Computed values

Q: What does GGA-PBEsol give for tantalum tin carbide (Ta3SnC) in Cmcm?
A: The lowest optical-branch frequency at the BZ center (negative for an imaginary mode) is 76.24 cm-1.

Q: What does PET-OMat-S+D3(BJ) (machine-learned potential) give for C8H28F6N2O4V2 in P-1 (at 1 GPa)?
A: The lowest optical-branch frequency at the BZ center (negative for an imaginary mode) is 39.94 cm-1.

Q: What does GGA-PBEsol give for the Ba-Pd-Mn-Ga compound BaPdMnGa in R3m?
A: The lowest optical-branch frequency at the BZ center (negative for an imaginary mode) is 49.47 cm-1.

Task: estimate the SevenNet-l3i5 (machine-learned potential) result for calcium tin selenide (Ca2SnSe4) in Cmmm.
Answer: lowest optical-branch frequency at the BZ center (negative for an imaginary mode) 53.80 cm-1

Task: estimate the SevenNet-l3i5 (machine-learned potential) result for the Ag-Pd-Sn compound AgPd4Sn in F-43m.
Answer: lowest optical-branch frequency at the BZ center (negative for an imaginary mode) -74.97 cm-1

Q: What does GGA-PBEsol give for K2I3BrF2 in I4mm?
A: The lowest optical-branch frequency at the BZ center (negative for an imaginary mode) is 37.03 cm-1.

Q: What does SevenNet-0 (machine-learned potential) give for the Pt-Cu-Al compound PtCu3Al6 in P3m1?
A: The lowest optical-branch frequency at the BZ center (negative for an imaginary mode) is 52.99 cm-1.

Q: What does GGA-PBEsol give for the Mo-Ru-Ti compound Mo3Ru4Ti in I4/mmm?
A: The lowest optical-branch frequency at the BZ center (negative for an imaginary mode) is 95.25 cm-1.

Q: What does PET-OMAD-S (machine-learned potential) give for ordered CuBTe0.25S0.25Se1.5 in P1?
A: The lowest optical-branch frequency at the BZ center (negative for an imaginary mode) is 61.16 cm-1.

Q: What does MACE-MPA-0 (machine-learned potential) give for NbNi5 in C2/m?
A: The lowest optical-branch frequency at the BZ center (negative for an imaginary mode) is 139.5 cm-1.

Task: estimate the GGA-PBEsol result for lanthanum niobium phosphide (LaNbP2) in R-3m.
Answer: lowest optical-branch frequency at the BZ center (negative for an imaginary mode) 118.4 cm-1

Task: estimate the PET-OMAD-S (machine-learned potential) result for ordered Na0.75Li0.25GaC in P-6m2.
Answer: lowest optical-branch frequency at the BZ center (negative for an imaginary mode) -92.65 cm-1

Task: estimate the SevenNet-l3i5 (machine-learned potential) result for the Pt-Pd-Co compound Pt2PdCo3 in P3m1.
Answer: lowest optical-branch frequency at the BZ center (negative for an imaginary mode) 28.12 cm-1

Task: estimate the SevenNet-0+D3(BJ) (machine-learned potential) result for BeMg2SeTe2 in Imm2.
Answer: lowest optical-branch frequency at the BZ center (negative for an imaginary mode) 35.82 cm-1

Q: What does PET-MAD-S 1.6 (machine-learned potential) give for Sr2MgPBi in P4/mmm?
A: The lowest optical-branch frequency at the BZ center (negative for an imaginary mode) is -106.3 cm-1.

Task: estimate the PBEsol+D3(BJ) result for barium calcium phosphide (BaCaP) in P4/nmm.
Answer: lowest optical-branch frequency at the BZ center (negative for an imaginary mode) 64.34 cm-1

Task: estimate the r2SCAN+D3(BJ) result for C2Cl4N3P in Cmcm (at 8 gigapascals).
Answer: lowest optical-branch frequency at the BZ center (negative for an imaginary mode) 41.58 cm-1

Q: What does r²SCAN give for barium nickel germanide (BaNiGe2) in Cmcm?
A: The lowest optical-branch frequency at the BZ center (negative for an imaginary mode) is 71.76 cm-1.

Q: What does SevenNet-l3i5 (machine-learned potential) give for SrLaZn2Si2 in Pmma?
A: The lowest optical-branch frequency at the BZ center (negative for an imaginary mode) is 54.16 cm-1.

Task: estimate the EAM (force field) result for the Ta-Pt compound Ta3Pt2 in I4/mmm (remark: doubtful: it relaxed to a cell whose proportions differ from the given one's by over 8%).
Answer: lowest optical-branch frequency at the BZ center (negative for an imaginary mode) 77.98 cm-1

Task: estimate the GGA-PBEsol result for Cd3Zn2Te5 in I-4m2.
Answer: lowest optical-branch frequency at the BZ center (negative for an imaginary mode) 25.09 cm-1

Task: estimate the GGA-PBEsol result for calcium manganese tungsten oxide (CaMnWO6) in P312.
Answer: lowest optical-branch frequency at the BZ center (negative for an imaginary mode) 81.81 cm-1

Task: estimate the SevenNet-l3i5 (machine-learned potential) result for vanadium cobalt silicide (VCoSi) in F-43m.
Answer: lowest optical-branch frequency at the BZ center (negative for an imaginary mode) 255.5 cm-1

Q: What does PET-OMAD-S+D3(BJ) (machine-learned potential) give for Zr4IrRh3As4 in P-43m?
A: The lowest optical-branch frequency at the BZ center (negative for an imaginary mode) is 117.8 cm-1.

Task: estimate the PET-OMat-S (machine-learned potential) result for magnesium indium sulfide (MgIn2S3) in P-3m1.
Answer: lowest optical-branch frequency at the BZ center (negative for an imaginary mode) -164.4 cm-1

Q: What does rVV10 give for C16H10CdN4O2 in P-1?
A: The lowest optical-branch frequency at the BZ center (negative for an imaginary mode) is 19.17 cm-1.

Task: estimate the PET-OMat-S (machine-learned potential) result for the Os-Pd compound OsPd8 in I4/mmm.
Answer: lowest optical-branch frequency at the BZ center (negative for an imaginary mode) 99.20 cm-1

Q: What does r²SCAN give for Cu4ZnAl in C2/m (remark: doubtful: it relaxed to a cell whose proportions differ from the given one's by over 8%)?
A: The lowest optical-branch frequency at the BZ center (negative for an imaginary mode) is 109.8 cm-1.

Q: What does GGA-PBEsol give for CsRbCdFeH6 in P3m1?
A: The lowest optical-branch frequency at the BZ center (negative for an imaginary mode) is 54.25 cm-1.

Q: What does HSE06 give for MoRh3Al2 in P4/mmm?
A: The lowest optical-branch frequency at the BZ center (negative for an imaginary mode) is 118.8 cm-1.

Q: What does GGA-PBEsol give for the Sc-Fe-Pd compound Sc5FePd4 in P4/mmm?
A: The lowest optical-branch frequency at the BZ center (negative for an imaginary mode) is 47.93 cm-1.

Q: What does MACE-MPA-0 (machine-learned potential) give for the Ta-Fe-Os compound Ta12FeOs3 in I4/mmm?
A: The lowest optical-branch frequency at the BZ center (negative for an imaginary mode) is 102.4 cm-1.